Relaxed structures from a DFT study of Cr on Si's site at the Si core of the basal 90° Shockley partial in SiC (P63mc)

They can include metastable forms and reference structures, such as a clean host or a free molecule. Learned potentials proposed many of the starting structures, and made any amorphous part.

The defect in the dipole's cell (C448CrSi447, net moment 2 μB), relaxed in r2SCAN:
896
Lattice="19.5304 -20.1947 -1.4829 17.7455 20.1947 1.5496 0 0 12.3107" pbc="T T T"
C 7.011 -2.979 -0.085
Si 5.333 -2.254 -0.105
C 19.105 -17.97 -0.038
Si 20.903 -17.346 -0.037
C 20.985 -15.451 -0.012
C 15.691 -15.424 -0.017
Si 17.464 -14.801 -0.011
Si 22.777 -14.827 -0.005
C 17.5 -12.908 0.012
C 22.815 -12.921 0.022
Si 15.737 -12.276 0.013
Si 21.042 -12.287 0.02
Si 26.389 -12.314 0.046
C 10.429 -10.415 0.023
C 15.736 -10.396 0.032
C 21.052 -10.391 0.04
Si 13.963 -9.778 0.032
Si 19.272 -9.76 0.041
Si 24.619 -9.748 0.05
C 8.648 -7.951 0.004
Si 10.42 -7.357 0.037
C 31.812 -5.316 0.027
Si 6.935 -4.852 -0.033
Si 28.179 -4.576 0.037
C 33.735 -2.811 -0.009
C 28.17 -2.602 0.002
Si 31.967 -2.149 -0.024
C 26.399 -10.396 0.052
C 13.941 -7.9 0.051
C 19.25 -7.864 0.061
C 24.615 -7.831 0.066
C 29.973 -7.824 0.052
Si 15.696 -7.258 0.061
Si 21.022 -7.231 0.067
Si 26.399 -7.178 0.067
C 10.412 -5.507 0.062
C 15.644 -5.375 0.086
C 20.967 -5.34 0.089
C 26.383 -5.257 0.082
Si 12.139 -4.819 0.085
Si 17.392 -4.727 0.092
Si 22.737 -4.694 0.097
C 12.084 -2.934 0.133
C 17.277 -2.835 0.117
C 22.62 -2.801 0.128
Si 15.481 -2.219 0.126
Si 20.793 -2.187 0.122
Si 26.227 -2.08 0.134
C 20.577 -0.302 0.141
Si 18.769 0.323 0.131
Si 10.32 -2.407 0.157
C 15.254 -0.333 0.154
Si 13.427 0.279 0.199
Si 24.041 0.36 0.2
C 25.845 -0.22 0.307
C 9.897 -0.573 0.452
C 8.309 -0.558 1.1
C 29.618 -0.193 1.304
C 4.437 -2.875 1.446
Si 7.89 -2.391 1.441
Si 2.713 -2.213 1.448
C 2.932 -0.318 1.409
Si 4.76 0.293 1.363
Si 31.411 0.388 1.423
C 4.939 2.184 1.428
Si 6.778 2.768 1.437
Si 18.247 -17.333 1.504
C 23.658 -15.471 1.53
C 18.33 -15.441 1.525
Si 14.835 -14.776 1.526
Si 20.111 -14.812 1.53
C 14.858 -12.894 1.548
Si 13.092 -12.272 1.55
Si 7.767 -7.35 1.537
C 7.779 -5.494 1.52
C 30.998 -2.758 1.529
Si 34.67 -2.185 1.523
Si 29.208 -2.051 1.501
C 34.881 -0.291 1.486
Si 36.684 0.333 1.497
C 31.589 2.276 1.495
Si 33.363 2.882 1.509
Si 28.171 3.021 1.52
C 6.82 4.676 1.494
C 28.18 4.868 1.538
Si 29.95 5.451 1.537
Si 10.429 10.439 1.544
C 15.8 12.31 1.53
C 21.099 12.284 1.533
Si 17.584 12.932 1.526
Si 22.871 12.887 1.534
Si 12.242 12.975 1.528
C 17.644 14.825 1.504
C 22.908 14.764 1.51
Si 14.099 15.486 1.502
Si 19.435 15.452 1.499
C 19.555 17.35 1.467
Si 17.811 17.996 1.468
C 20.152 -12.913 1.554
C 25.488 -12.945 1.577
Si 18.384 -12.283 1.555
Si 23.713 -12.295 1.567
C 13.088 -10.405 1.567
C 18.389 -10.394 1.575
C 23.725 -10.39 1.584
Si 11.313 -9.806 1.565
Si 16.614 -9.764 1.576
Si 21.942 -9.755 1.583
Si 27.291 -9.747 1.595
C 11.302 -7.944 1.576
C 16.588 -7.875 1.596
C 21.928 -7.851 1.603
C 27.296 -7.819 1.602
Si 13.054 -7.297 1.592
Si 18.352 -7.243 1.603
Si 23.706 -7.21 1.608
Si 29.079 -7.171 1.59
C 13.019 -5.424 1.62
C 18.294 -5.355 1.627
C 23.665 -5.311 1.629
C 29.092 -5.236 1.578
Si 9.542 -4.917 1.602
Si 14.752 -4.752 1.63
Si 20.053 -4.714 1.633
Si 30.924 -4.659 1.563
Si 25.445 -4.647 1.633
C 10.51 2.085 1.649
Si 12.303 2.769 1.648
Si 17.7 2.837 1.642
C 12.236 4.673 1.605
C 17.614 4.726 1.612
C 22.917 4.763 1.612
Si 8.627 5.287 1.561
Si 14.02 5.332 1.604
Si 19.378 5.365 1.608
Si 24.661 5.429 1.598
C 8.636 7.22 1.555
C 13.991 7.24 1.579
C 19.339 7.258 1.583
C 24.641 7.304 1.579
C 29.955 7.32 1.557
Si 12.204 7.865 1.57
Si 17.558 7.88 1.579
Si 22.868 7.895 1.579
Si 28.181 7.923 1.561
C 12.206 9.779 1.551
C 17.55 9.771 1.557
C 22.855 9.767 1.562
Si 15.776 10.408 1.551
Si 21.088 10.397 1.555
Si 26.397 10.38 1.564
C 9.557 -3.087 1.667
C 14.651 -2.859 1.663
C 19.934 -2.821 1.658
C 25.351 -2.747 1.671
Si 12.867 -2.26 1.682
Si 18.125 -2.201 1.657
Si 23.486 -2.161 1.673
C 17.919 -0.316 1.671
C 23.218 -0.284 1.728
Si 16.106 0.309 1.684
Si 21.418 0.339 1.685
C 15.937 2.202 1.651
C 21.241 2.23 1.653
C 26.457 2.356 1.7
Si 22.981 2.88 1.657
C 12.577 -0.377 1.765
Si 10.705 0.186 1.892
Si 26.63 0.522 1.906
Si 7.492 0.207 2.747
Si 28.838 0.544 2.815
C 5.62 -0.36 2.874
C 19.105 -17.97 3.04
Si 20.903 -17.345 3.04
Si 6.934 -4.852 3.044
C 7.011 -2.979 2.993
Si 5.333 -2.253 2.973
C 32.238 -0.262 2.975
Si 2.074 0.321 2.956
Si 34.037 0.349 3.019
C 7.685 2.105 2.967
C 2.242 2.213 2.979
C 34.208 2.24 3.045
C 29.015 2.392 3.042
Si 4.056 2.826 2.975
Si 30.772 2.944 3.043
Si 5.931 5.332 3.034
C 14.976 14.841 3.044
C 20.289 14.808 3.043
Si 22.07 15.422 3.04
Si 16.778 15.466 3.039
C 16.895 17.363 3.012
C 20.985 -15.451 3.065
C 15.691 -15.424 3.061
Si 17.464 -14.801 3.067
Si 22.777 -14.827 3.073
C 17.5 -12.908 3.089
C 22.815 -12.922 3.1
Si 15.737 -12.276 3.09
Si 21.042 -12.287 3.098
Si 26.389 -12.314 3.124
C 10.429 -10.416 3.1
C 15.736 -10.396 3.11
C 21.052 -10.391 3.118
C 26.399 -10.397 3.13
Si 13.963 -9.779 3.11
Si 19.272 -9.76 3.118
Si 24.619 -9.748 3.127
C 8.648 -7.951 3.082
C 13.941 -7.9 3.129
C 19.25 -7.864 3.139
C 24.615 -7.831 3.144
C 29.973 -7.825 3.13
Si 10.42 -7.356 3.115
Si 15.696 -7.258 3.138
Si 21.022 -7.231 3.145
Si 26.399 -7.178 3.145
C 10.412 -5.507 3.139
C 31.813 -5.317 3.104
Si 28.179 -4.576 3.115
C 33.736 -2.811 3.068
C 28.169 -2.603 3.081
Si 31.968 -2.149 3.053
Si 9.544 2.692 3.139
C 9.528 4.627 3.119
C 14.934 4.71 3.149
C 25.544 4.831 3.137
C 30.814 4.817 3.07
Si 11.32 5.297 3.134
Si 16.708 5.354 3.145
Si 22.027 5.384 3.147
Si 27.299 5.465 3.088
C 11.31 7.221 3.111
C 16.67 7.252 3.121
C 21.994 7.269 3.122
C 27.294 7.326 3.097
Si 9.53 7.866 3.095
Si 14.884 7.873 3.115
Si 20.218 7.884 3.119
Si 25.519 7.914 3.112
C 9.537 9.789 3.083
C 14.882 9.773 3.093
C 20.207 9.768 3.098
C 25.511 9.774 3.105
Si 13.104 10.417 3.087
Si 18.437 10.404 3.092
Si 23.737 10.386 3.098
C 13.126 12.329 3.07
C 18.457 12.3 3.069
C 23.739 12.26 3.078
Si 14.92 12.945 3.065
Si 20.234 12.919 3.067
C 15.644 -5.375 3.164
C 20.967 -5.34 3.167
C 26.383 -5.257 3.16
Si 12.139 -4.819 3.163
Si 17.392 -4.727 3.17
Si 22.736 -4.695 3.175
C 12.084 -2.934 3.211
C 17.277 -2.835 3.195
C 22.619 -2.802 3.207
Si 10.32 -2.407 3.234
Si 15.481 -2.219 3.204
Si 20.792 -2.187 3.2
Si 26.223 -2.082 3.217
C 15.254 -0.333 3.232
C 20.575 -0.304 3.219
Si 18.768 0.323 3.209
C 13.244 2.171 3.2
C 18.601 2.215 3.186
C 23.862 2.258 3.199
Si 15.018 2.818 3.185
Si 20.351 2.852 3.185
Si 25.564 2.969 3.191
C 20.273 4.738 3.153
Si 13.427 0.279 3.277
Si 24.045 0.366 3.279
C 25.837 -0.231 3.392
C 9.897 -0.573 3.53
C 8.309 -0.558 4.178
C 29.627 -0.197 4.384
Si 4.76 0.293 4.441
C 4.437 -2.875 4.524
Si 7.89 -2.391 4.519
Si 2.713 -2.213 4.526
C 2.932 -0.318 4.487
Si 31.415 0.386 4.502
C 4.939 2.184 4.505
Si 6.778 2.768 4.515
C 19.555 17.349 4.545
Si 17.811 17.996 4.545
C 18.008 19.892 4.518
Si 18.248 -17.333 4.581
C 23.658 -15.471 4.608
C 18.33 -15.441 4.602
Si 14.834 -14.776 4.603
Si 20.112 -14.812 4.608
C 14.858 -12.894 4.625
C 20.152 -12.913 4.632
Si 13.092 -12.272 4.627
Si 18.384 -12.283 4.632
Si 23.713 -12.295 4.645
C 13.088 -10.405 4.644
Si 11.313 -9.806 4.642
Si 7.767 -7.35 4.615
C 7.779 -5.494 4.598
Si 30.925 -4.66 4.641
C 31 -2.76 4.606
Si 34.67 -2.185 4.601
Si 29.21 -2.052 4.579
C 34.881 -0.291 4.563
Si 36.685 0.333 4.575
C 31.591 2.274 4.574
Si 33.364 2.882 4.587
Si 28.166 3.019 4.601
C 6.82 4.676 4.571
C 28.178 4.867 4.615
Si 8.627 5.287 4.639
Si 29.949 5.45 4.614
C 8.636 7.22 4.633
C 29.954 7.32 4.635
Si 12.204 7.865 4.648
Si 28.18 7.921 4.638
C 12.206 9.779 4.628
C 17.55 9.772 4.634
C 22.856 9.767 4.639
Si 10.429 10.439 4.622
Si 15.776 10.408 4.628
Si 21.088 10.398 4.633
Si 26.397 10.381 4.642
C 15.799 12.31 4.607
C 21.099 12.284 4.611
Si 17.584 12.932 4.604
Si 22.871 12.888 4.612
Si 12.242 12.975 4.606
C 17.644 14.825 4.582
C 22.908 14.764 4.588
Si 14.099 15.486 4.579
Si 19.435 15.452 4.577
C 25.488 -12.945 4.655
C 18.389 -10.394 4.653
C 23.725 -10.39 4.662
Si 16.614 -9.764 4.653
Si 21.942 -9.755 4.661
Si 27.291 -9.747 4.673
C 11.302 -7.945 4.654
C 16.588 -7.875 4.674
C 21.927 -7.851 4.68
C 27.296 -7.819 4.68
Si 13.054 -7.297 4.67
Si 18.351 -7.243 4.681
Si 23.706 -7.211 4.686
Si 29.079 -7.171 4.668
C 13.019 -5.424 4.697
C 18.294 -5.355 4.704
C 23.664 -5.313 4.707
C 29.093 -5.236 4.655
Si 9.542 -4.917 4.679
Si 14.752 -4.752 4.707
Si 20.053 -4.714 4.711
Si 25.444 -4.649 4.712
C 9.557 -3.087 4.744
C 14.651 -2.859 4.74
C 19.933 -2.821 4.735
Si 18.124 -2.201 4.735
C 17.918 -0.316 4.75
C 10.51 2.085 4.726
C 15.936 2.202 4.729
C 21.245 2.229 4.727
C 26.43 2.387 4.726
Si 12.303 2.769 4.726
Si 17.698 2.838 4.72
Si 22.982 2.877 4.728
C 12.236 4.673 4.682
C 17.612 4.727 4.69
C 22.919 4.761 4.689
Si 14.02 5.332 4.682
Si 19.377 5.366 4.686
Si 24.662 5.433 4.673
C 13.991 7.24 4.657
C 19.338 7.259 4.661
C 24.642 7.302 4.654
Si 17.557 7.88 4.656
Si 22.868 7.896 4.656
C 25.349 -2.751 4.751
Si 12.867 -2.26 4.76
Si 23.485 -2.159 4.75
C 12.577 -0.377 4.842
C 23.216 -0.281 4.803
Si 16.105 0.309 4.762
Si 21.416 0.338 4.763
Si 10.705 0.186 4.97
Si 26.624 0.542 4.966
Si 7.492 0.207 5.825
Si 28.835 0.547 5.884
C 5.62 -0.36 5.951
Si 2.074 0.321 6.034
C 7.685 2.105 6.045
C 19.105 -17.97 6.118
Si 20.903 -17.345 6.118
C 20.985 -15.451 6.143
C 15.692 -15.424 6.138
Si 17.465 -14.801 6.144
Si 6.934 -4.852 6.122
C 7.011 -2.979 6.071
C 33.737 -2.811 6.146
Si 5.333 -2.253 6.051
Si 31.969 -2.15 6.131
C 32.24 -0.263 6.054
Si 34.038 0.349 6.098
C 2.242 2.213 6.057
C 34.21 2.239 6.122
C 29.011 2.394 6.117
Si 4.056 2.826 6.053
Si 30.77 2.943 6.119
C 30.813 4.817 6.147
Si 5.931 5.332 6.111
C 13.126 12.329 6.147
C 18.457 12.3 6.147
Si 14.92 12.945 6.143
Si 20.234 12.919 6.145
C 14.976 14.841 6.122
C 20.289 14.808 6.121
Si 22.07 15.422 6.117
Si 16.778 15.466 6.117
C 16.896 17.363 6.09
Si 22.777 -14.827 6.15
C 17.5 -12.908 6.167
C 22.815 -12.922 6.177
Si 15.738 -12.275 6.168
Si 21.042 -12.287 6.175
Si 26.389 -12.314 6.201
C 10.429 -10.415 6.178
C 15.736 -10.396 6.187
C 21.052 -10.391 6.195
C 26.399 -10.397 6.208
Si 13.963 -9.778 6.187
Si 19.272 -9.76 6.196
Si 24.619 -9.748 6.205
C 8.648 -7.95 6.16
C 13.941 -7.9 6.206
C 19.25 -7.864 6.216
C 24.615 -7.832 6.221
C 29.973 -7.825 6.208
Si 10.42 -7.356 6.192
Si 15.696 -7.258 6.216
Si 21.022 -7.231 6.223
Si 26.399 -7.179 6.223
C 10.412 -5.507 6.217
C 15.644 -5.375 6.242
C 20.967 -5.34 6.245
C 26.384 -5.258 6.238
C 31.813 -5.317 6.182
Si 12.139 -4.818 6.24
Si 17.391 -4.727 6.247
Si 28.179 -4.576 6.193
C 28.169 -2.602 6.158
Si 9.544 2.692 6.217
C 9.528 4.627 6.196
C 14.934 4.71 6.227
C 20.273 4.738 6.229
C 25.544 4.833 6.211
Si 11.32 5.297 6.211
Si 16.708 5.354 6.223
Si 22.028 5.383 6.223
Si 27.3 5.466 6.165
C 11.31 7.221 6.189
C 16.67 7.253 6.198
C 21.994 7.269 6.199
C 27.294 7.327 6.175
Si 9.53 7.866 6.173
Si 14.884 7.873 6.192
Si 20.218 7.884 6.196
Si 25.519 7.914 6.188
C 9.537 9.789 6.161
C 14.881 9.773 6.171
C 20.207 9.768 6.175
C 25.511 9.774 6.182
Si 13.104 10.417 6.165
Si 18.437 10.404 6.169
Si 23.737 10.387 6.175
C 23.739 12.26 6.156
Si 22.736 -4.694 6.253
C 12.084 -2.933 6.289
C 17.276 -2.835 6.272
C 22.618 -2.801 6.284
Si 10.32 -2.407 6.312
Si 15.481 -2.219 6.282
Si 20.791 -2.188 6.277
Si 26.224 -2.077 6.291
C 15.254 -0.334 6.309
C 20.574 -0.304 6.297
Si 18.768 0.323 6.287
C 13.244 2.171 6.278
C 18.602 2.215 6.263
C 23.864 2.26 6.27
Si 15.017 2.818 6.263
Si 20.353 2.852 6.259
Si 25.567 2.972 6.252
Si 13.426 0.279 6.355
Si 24.046 0.369 6.354
C 25.841 -0.222 6.461
C 9.897 -0.573 6.608
C 8.309 -0.558 7.256
C 29.622 -0.195 7.458
Si 4.76 0.293 7.518
C 4.437 -2.875 7.601
Si 7.89 -2.391 7.596
Si 2.713 -2.213 7.604
C 2.932 -0.318 7.564
C 34.881 -0.291 7.642
Si 31.413 0.386 7.578
C 4.939 2.184 7.583
C 31.593 2.275 7.648
Si 6.778 2.768 7.593
C 6.82 4.676 7.649
C 19.555 17.35 7.623
Si 17.811 17.996 7.623
C 18.007 19.892 7.596
Si 18.247 -17.333 7.659
C 23.658 -15.471 7.685
C 18.33 -15.441 7.68
Si 14.836 -14.775 7.68
Si 20.112 -14.812 7.685
C 14.859 -12.893 7.703
C 20.152 -12.913 7.709
C 25.488 -12.945 7.732
Si 13.093 -12.271 7.704
Si 18.384 -12.283 7.71
Si 23.713 -12.295 7.722
C 13.088 -10.405 7.722
C 18.389 -10.394 7.73
C 23.725 -10.39 7.739
Si 11.313 -9.805 7.719
Si 16.614 -9.764 7.731
Si 21.942 -9.755 7.739
C 11.302 -7.944 7.731
Si 7.767 -7.35 7.692
Si 13.054 -7.297 7.747
Si 29.079 -7.171 7.746
C 7.779 -5.494 7.676
C 29.093 -5.236 7.733
Si 30.924 -4.66 7.718
C 30.999 -2.759 7.684
Si 34.67 -2.185 7.678
Si 29.209 -2.051 7.656
Si 36.685 0.333 7.653
Si 33.365 2.882 7.663
Si 28.169 3.022 7.676
C 28.179 4.87 7.693
Si 8.627 5.287 7.716
Si 24.662 5.434 7.747
Si 29.95 5.452 7.691
C 8.636 7.22 7.711
C 13.991 7.24 7.734
C 19.338 7.259 7.738
C 24.641 7.304 7.73
C 29.955 7.321 7.712
Si 12.204 7.865 7.725
Si 17.557 7.88 7.734
Si 22.867 7.896 7.733
Si 28.18 7.922 7.716
C 12.206 9.779 7.706
C 17.55 9.772 7.712
C 22.856 9.768 7.717
Si 10.429 10.439 7.699
Si 15.776 10.408 7.706
Si 21.088 10.398 7.711
Si 26.398 10.382 7.719
C 15.799 12.31 7.685
C 21.099 12.284 7.688
Si 17.584 12.932 7.682
Si 22.871 12.888 7.689
Si 12.242 12.975 7.684
C 17.644 14.825 7.66
C 22.908 14.764 7.665
Si 14.099 15.485 7.657
Si 19.435 15.452 7.654
Si 27.291 -9.747 7.75
C 16.588 -7.875 7.752
C 21.928 -7.851 7.758
C 27.296 -7.819 7.758
Si 18.351 -7.243 7.758
Si 23.706 -7.211 7.763
C 13.019 -5.424 7.775
C 18.294 -5.355 7.782
C 23.664 -5.312 7.785
Si 9.542 -4.917 7.757
Si 14.752 -4.752 7.785
Si 20.053 -4.714 7.788
Si 25.444 -4.648 7.788
C 9.557 -3.087 7.822
C 14.651 -2.859 7.818
C 19.933 -2.821 7.813
C 25.349 -2.749 7.826
Si 12.867 -2.26 7.838
Si 18.124 -2.201 7.813
Si 23.485 -2.158 7.826
C 17.918 -0.316 7.827
Si 16.105 0.309 7.839
Si 21.416 0.338 7.839
C 10.51 2.085 7.804
C 15.936 2.202 7.806
C 21.245 2.23 7.802
C 26.432 2.39 7.784
Si 12.303 2.769 7.804
Si 17.698 2.838 7.797
Si 22.983 2.877 7.8
C 12.236 4.673 7.76
C 17.612 4.727 7.767
C 22.919 4.762 7.765
Si 14.02 5.332 7.759
Si 19.377 5.366 7.763
C 12.577 -0.377 7.92
C 23.217 -0.28 7.878
Si 10.705 0.186 8.047
Si 26.622 0.546 8.042
Si 7.492 0.207 8.902
C 5.62 -0.36 9.029
Si 28.834 0.552 8.959
C 7.011 -2.979 9.148
Si 5.333 -2.253 9.128
C 32.238 -0.262 9.131
Si 2.074 0.321 9.112
C 7.685 2.105 9.122
C 2.242 2.213 9.135
Si 4.056 2.826 9.13
C 19.105 -17.97 9.196
Si 20.903 -17.345 9.196
C 20.985 -15.451 9.221
C 15.691 -15.424 9.216
Si 17.464 -14.801 9.222
Si 22.777 -14.827 9.228
C 17.5 -12.908 9.245
Si 15.737 -12.275 9.246
C 8.648 -7.951 9.238
Si 6.935 -4.852 9.2
C 33.736 -2.811 9.224
C 28.169 -2.602 9.235
Si 31.968 -2.149 9.209
Si 34.037 0.35 9.175
C 34.208 2.24 9.2
C 29.023 2.398 9.187
Si 30.777 2.946 9.193
C 30.817 4.819 9.223
Si 5.931 5.332 9.189
Si 27.301 5.468 9.242
C 9.537 9.789 9.239
C 14.882 9.773 9.249
Si 13.104 10.417 9.242
Si 18.437 10.404 9.247
C 13.126 12.329 9.225
C 18.457 12.3 9.224
C 23.739 12.26 9.233
Si 14.92 12.945 9.22
Si 20.234 12.919 9.223
C 14.976 14.841 9.2
C 20.289 14.808 9.199
Si 22.07 15.422 9.195
Si 16.779 15.466 9.194
C 16.896 17.363 9.168
C 22.815 -12.922 9.255
Si 21.042 -12.287 9.253
Si 26.389 -12.314 9.279
C 10.429 -10.414 9.255
C 15.736 -10.396 9.265
C 21.052 -10.391 9.273
C 26.399 -10.397 9.285
Si 13.963 -9.778 9.265
Si 19.272 -9.76 9.274
Si 24.619 -9.748 9.283
C 13.941 -7.9 9.284
C 19.25 -7.864 9.294
C 24.615 -7.831 9.299
C 29.973 -7.825 9.285
Si 10.42 -7.356 9.27
Si 15.696 -7.258 9.294
Si 21.022 -7.231 9.3
Si 26.399 -7.178 9.3
C 10.412 -5.507 9.294
C 15.644 -5.375 9.319
C 20.967 -5.34 9.322
C 26.383 -5.257 9.315
C 31.813 -5.316 9.26
Si 12.139 -4.819 9.318
Si 17.392 -4.727 9.325
Si 22.737 -4.694 9.33
Si 28.179 -4.576 9.27
C 18.602 2.215 9.339
C 23.865 2.26 9.343
Si 9.544 2.692 9.295
Si 15.018 2.818 9.34
Si 20.352 2.852 9.334
Si 25.566 2.975 9.313
C 9.528 4.627 9.274
C 14.934 4.71 9.305
C 20.273 4.738 9.305
C 25.545 4.836 9.284
Si 11.32 5.297 9.289
Si 16.708 5.354 9.301
Si 22.027 5.384 9.299
C 11.31 7.221 9.266
C 16.67 7.252 9.276
C 21.994 7.269 9.275
C 27.295 7.328 9.253
Si 9.53 7.866 9.25
Si 14.884 7.873 9.27
Si 20.218 7.885 9.273
Si 25.519 7.916 9.264
C 20.206 9.768 9.253
C 25.511 9.776 9.259
Si 23.737 10.387 9.253
C 12.084 -2.934 9.366
C 17.277 -2.835 9.35
C 22.619 -2.801 9.36
Si 10.32 -2.407 9.39
Si 15.481 -2.219 9.359
Si 20.792 -2.187 9.355
Si 26.223 -2.078 9.366
C 15.254 -0.333 9.387
C 20.575 -0.304 9.374
Si 13.427 0.279 9.432
Si 18.768 0.323 9.364
Si 24.046 0.368 9.43
C 13.244 2.171 9.355
C 25.839 -0.225 9.535
C 9.897 -0.573 9.685
C 8.309 -0.558 10.333
C 29.618 -0.192 10.535
C 2.932 -0.318 10.642
Si 4.76 0.293 10.596
Si 18.247 -17.333 10.737
C 4.437 -2.875 10.679
Si 7.89 -2.391 10.674
Si 2.713 -2.213 10.682
Si 29.208 -2.05 10.733
C 34.88 -0.291 10.719
Si 36.684 0.333 10.731
Si 31.411 0.388 10.656
C 4.939 2.184 10.661
C 31.59 2.276 10.727
Si 6.778 2.768 10.67
Si 33.364 2.883 10.741
Si 28.183 3.026 10.747
C 6.82 4.676 10.727
C 17.644 14.825 10.737
C 22.908 14.764 10.743
Si 14.099 15.486 10.735
Si 19.435 15.452 10.732
C 19.555 17.35 10.7
Si 17.811 17.996 10.701
C 18.008 19.892 10.674
C 23.658 -15.471 10.763
C 18.33 -15.441 10.758
Si 14.835 -14.776 10.759
Si 20.111 -14.812 10.763
C 14.858 -12.893 10.781
C 20.152 -12.913 10.787
C 25.488 -12.945 10.81
Si 13.093 -12.271 10.782
Si 18.384 -12.283 10.788
Si 23.713 -12.295 10.8
C 13.088 -10.405 10.8
C 18.389 -10.394 10.808
C 23.725 -10.39 10.817
Si 11.313 -9.806 10.798
Si 16.614 -9.764 10.809
Si 21.942 -9.755 10.817
Si 27.291 -9.747 10.828
C 11.302 -7.944 10.809
C 16.588 -7.875 10.829
C 21.928 -7.851 10.836
C 27.296 -7.819 10.835
Si 7.767 -7.35 10.77
Si 13.054 -7.298 10.825
Si 18.352 -7.243 10.836
Si 23.706 -7.21 10.841
Si 29.079 -7.17 10.823
C 7.779 -5.494 10.753
C 29.092 -5.236 10.81
Si 9.542 -4.917 10.835
Si 30.924 -4.659 10.796
C 30.998 -2.758 10.761
Si 34.67 -2.185 10.756
C 26.465 2.367 10.808
C 12.236 4.673 10.838
C 17.613 4.727 10.845
C 22.917 4.764 10.84
C 28.184 4.872 10.768
Si 8.627 5.287 10.794
Si 14.02 5.332 10.837
Si 19.378 5.365 10.841
Si 24.659 5.435 10.82
Si 29.953 5.454 10.767
C 8.636 7.22 10.788
C 13.991 7.24 10.812
C 19.338 7.258 10.816
C 24.64 7.308 10.804
C 29.957 7.322 10.789
Si 12.204 7.865 10.803
Si 17.558 7.88 10.812
Si 22.867 7.897 10.81
Si 28.182 7.924 10.793
C 12.206 9.779 10.784
C 17.55 9.771 10.79
C 22.855 9.768 10.794
Si 10.429 10.439 10.777
Si 15.776 10.408 10.784
Si 21.088 10.398 10.788
Si 26.397 10.38 10.798
C 15.8 12.31 10.763
C 21.099 12.284 10.766
Si 17.584 12.932 10.76
Si 22.871 12.887 10.767
Si 12.242 12.975 10.761
C 13.019 -5.424 10.853
C 18.294 -5.355 10.86
C 23.665 -5.311 10.862
Si 14.752 -4.752 10.863
Si 20.053 -4.714 10.866
Si 25.445 -4.647 10.865
C 9.557 -3.087 10.9
C 14.651 -2.859 10.896
C 19.934 -2.821 10.891
C 25.351 -2.748 10.904
Si 12.867 -2.26 10.915
Si 18.125 -2.201 10.891
Si 23.486 -2.16 10.903
C 17.919 -0.316 10.905
Si 16.105 0.309 10.917
Si 21.418 0.339 10.917
C 10.51 2.085 10.882
C 15.937 2.202 10.884
C 21.243 2.23 10.876
Si 12.303 2.769 10.881
Si 17.7 2.838 10.874
Si 22.984 2.882 10.872
C 12.577 -0.377 10.998
C 23.218 -0.284 10.954
Si 10.705 0.186 11.125
Si 26.625 0.538 11.116
Si 7.492 0.207 11.98
Si 28.834 0.55 12.04
C 5.62 -0.36 12.107
C 32.236 -0.262 12.209
Si 2.074 0.321 12.189
C 7.685 2.105 12.2
C 2.242 2.213 12.213
Si 4.056 2.826 12.208
C 16.895 17.364 12.246
Si 34.036 0.35 12.253
C 34.207 2.24 12.278
C 29.013 2.395 12.27
Si 30.772 2.945 12.274
C 30.814 4.818 12.302
Si 5.931 5.332 12.267
Si 27.308 5.469 12.319
C 11.31 7.221 12.344
C 27.3 7.332 12.33
Si 9.53 7.866 12.328
Si 14.884 7.873 12.348
Si 25.52 7.909 12.343
C 9.537 9.789 12.317
C 14.882 9.773 12.326
C 20.207 9.768 12.331
C 25.511 9.772 12.338
Si 13.104 10.417 12.32
Si 18.438 10.404 12.325
Si 23.738 10.386 12.331
C 13.126 12.329 12.303
C 18.457 12.3 12.302
C 23.739 12.259 12.311
Si 14.92 12.945 12.298
Si 20.234 12.919 12.3
C 14.976 14.842 12.277
C 20.289 14.808 12.276
Si 22.07 15.422 12.273
Si 16.778 15.466 12.272
C 13.245 2.171 12.433
C 18.604 2.216 12.418
C 23.81 2.232 12.427
Si 9.544 2.692 12.372
Si 15.018 2.818 12.418
Si 20.356 2.852 12.414
Cr 25.582 2.947 12.406
C 9.528 4.627 12.352
C 14.935 4.71 12.383
C 20.275 4.738 12.384
C 25.545 4.881 12.361
Si 11.32 5.297 12.367
Si 16.709 5.354 12.379
Si 22.03 5.382 12.378
C 16.67 7.252 12.354
C 21.996 7.268 12.354
Si 20.219 7.884 12.351
C 18.007 19.892 13.751
